Calculated properties

[RPBE//rev-vdW-DF2] surface reaction CH3CH_ads → CH2CH_ads + H_ads on CoAl(110), Al/Co termination (remark: not checked against measurements): reaction energy (each species adsorbed separately) = -0.33 eV
[rev-vdW-DF2//r²SCAN+rVV10] amorphous Al2O3 with 7.2 OH per nm², reaction O-[C4H11Si]* + MoCl5 → O-MoCl4* + [C4H11Si]Cl at a full inhibitor layer of butylsilane (bound by SiH3(nBu) + H* → SiC4H11* + H2; 2.7 per nm²), 1.11 nm² cell (remark: not checked against measurements; one patch of a glass that a learned potential made; the slab has a lower form): reaction energy (from the separated reactants to the adsorbed products) = -0.82 eV